Simulation summary

HSE06 with spin-orbit coupling where it matters, averaged at 300 K, over all directions run on NaBa₂La₂AsS₄ [No. 12], carriers: holes finished: ⟨m_h*⟩ (HSE06) = 1.25 m0
HSE06 with spin-orbit coupling where it matters, averaged at 300 K run on cesium hexaiodostannate(IV) double perovskite, carriers: holes finished: ⟨m_h*⟩ (HSE06) = 0.92 m0
HSE06 with spin-orbit coupling where it matters, averaged at 300 K, over all directions run on SrSnO2 [C2/c] finished: ⟨m_h*⟩ (HSE06) = 0.74 m0
HSE06 with spin-orbit coupling where it matters, averaged at 300 K, over all directions run on yttrium indium nitride (YIn₂N₃) [No. 36] finished: ⟨m_h*⟩ (HSE06) = 4.19 m0
HSE06 with spin-orbit coupling where it matters, averaged at 300 K run on C₂₂H₃ [No. 2], carriers: holes finished: ⟨m_h*⟩ (HSE06) = 0.18 m0
HSE06 with spin-orbit coupling where it matters, averaged at 300 K, over all directions run on CdZn2BeTe4 [P-4m2], carriers: both finished: ⟨m_h*⟩ (HSE06) = 0.41 m0
HSE06 with spin-orbit coupling where it matters, averaged at 300 K, over all directions run on GeSi2As3 [P63/mcm] finished: ⟨m_h*⟩ (HSE06) = 0.26 m0
HSE06 with spin-orbit coupling where it matters, averaged at 300 K, over all directions run on ZnInGaGeAs4 [I-4], carriers: holes finished: ⟨m_h*⟩ (HSE06) = 0.40 m0
HSE06 with spin-orbit coupling where it matters, averaged at 300 K, over all directions run on γ-germanium monotelluride [No. 62] finished: ⟨m_h*⟩ (HSE06) = 0.09 m0 [measured: GeTe (R3m): hole mass 0.3 m_e (2e+20 carriers per cm³, density-of-states)]
HSE06 with spin-orbit coupling where it matters, averaged at 300 K, over all directions run on gamma-germanium monoselenide, carriers: holes finished: ⟨m_h*⟩ (HSE06) = 0.49 m0
HSE06 with spin-orbit coupling where it matters, averaged at 300 K, over all directions run on Cd₂Zn₃InGa₄As₅S₅ [No. 6] finished: ⟨m_h*⟩ (HSE06) = 0.26 m0
HSE06 with spin-orbit coupling where it matters, averaged at 300 K run on anti-bixbyite trimagnesium diarsenide finished: ⟨m_h*⟩ (HSE06) = 1.12 m0
HSE06 with spin-orbit coupling where it matters, averaged at 300 K, over all directions run on FeOCl-type zirconium chloronitride finished: ⟨m_h*⟩ (HSE06) = 0.71 m0
HSE06 with spin-orbit coupling where it matters, averaged at 300 K, over all directions run on Ge₃SiS₈ [No. 81] finished: ⟨m_h*⟩ (HSE06) = 1.32 m0
HSE06 with spin-orbit coupling where it matters, averaged at 300 K run on double perovskite Cs₂KBiF₆ finished: ⟨m_h*⟩ (HSE06) = 3.33 m0
HSE06 with spin-orbit coupling where it matters, averaged at 300 K, over all directions run on RhSCl [P63mc] finished: ⟨m_h*⟩ (HSE06) = 2.59 m0
HSE06 with spin-orbit coupling where it matters, averaged at 300 K, over all directions run on CdSn2I6 [C2/m] finished: ⟨m_h*⟩ (HSE06) = 1.64 m0
HSE06 with spin-orbit coupling where it matters, averaged at 300 K run on lithium lanthanum copper oxide (LiLaCu₂O₄) [No. 139] (remark: without spin-orbit coupling) finished: ⟨m_h*⟩ (HSE06) = 0.67 m0
HSE06 with spin-orbit coupling where it matters, averaged at 300 K, over all directions run on cesium samarium telluride (CsSm₅Te₈) [No. 12] (remark: without spin-orbit coupling) finished: ⟨m_h*⟩ (HSE06) = 0.64 m0
HSE06 with spin-orbit coupling where it matters, averaged at 300 K, over all directions run on GeSeS [No. 14], carriers: holes finished: ⟨m_h*⟩ (HSE06) = 1.25 m0
HSE06 with spin-orbit coupling where it matters, averaged at 300 K run on infinite-layer CaCuO₂ (remark: without spin-orbit coupling) finished: ⟨m_h*⟩ (HSE06) = 0.63 m0
HSE06 with spin-orbit coupling where it matters, averaged at 300 K run on mercury zinc telluride (HgZn₃Te₄) [No. 121], carriers: both finished: ⟨m_h*⟩ (HSE06) = 0.45 m0
HSE06 with spin-orbit coupling where it matters, averaged at 300 K, over all directions run on ZnGa2SnN4 [P-42m] finished: ⟨m_h*⟩ (HSE06) = 0.80 m0
HSE06 with spin-orbit coupling where it matters, averaged at 300 K run on calcium lead selenide (CaPbSe₂) [No. 166] finished: ⟨m_h*⟩ (HSE06) = 0.27 m0
HSE06 with spin-orbit coupling where it matters, averaged at 300 K, over all directions run on manganese aluminum silicide (MnAlSi) [No. 43] (remark: without spin-orbit coupling) finished: ⟨m_h*⟩ (HSE06) = 0.45 m0
HSE06 with spin-orbit coupling where it matters, averaged at 300 K, over all directions run on LiSi₂C₂ [No. 166] finished: ⟨m_h*⟩ (HSE06) = 0.41 m0
HSE06 with spin-orbit coupling where it matters, averaged at 300 K, over all directions run on Zn₂SnON₂ [No. 119] finished: ⟨m_h*⟩ (HSE06) = 1.25 m0
HSE06 with spin-orbit coupling where it matters, averaged at 300 K, over all directions run on SiC [R-3m] finished: ⟨m_h*⟩ (HSE06) = 1.07 m0 [measured: SiC (6H, P63mc): hole mass 1 m_e (single overall value)]
HSE06 with spin-orbit coupling where it matters, averaged at 300 K, over all directions run on gold vanadium oxide (AuVO₃) [No. 74], carriers: holes finished: ⟨m_h*⟩ (HSE06) = 0.73 m0
HSE06 with spin-orbit coupling where it matters, averaged at 300 K, over all directions run on ZnAlAsSe [No. 160], carriers: holes finished: ⟨m_h*⟩ (HSE06) = 0.50 m0
HSE06 with spin-orbit coupling where it matters, averaged at 300 K run on rocksalt lead(II) telluride [No. 225] finished: ⟨m_h*⟩ (HSE06) = 0.06 m0 [measured: hole mass 0.2 m_e (rock salt)]
HSE06 with spin-orbit coupling where it matters, averaged at 300 K, over all directions run on thorium niobium tungsten oxide (ThNb₂WO₁₀) [No. 35], carriers: holes finished: ⟨m_h*⟩ (HSE06) = 0.82 m0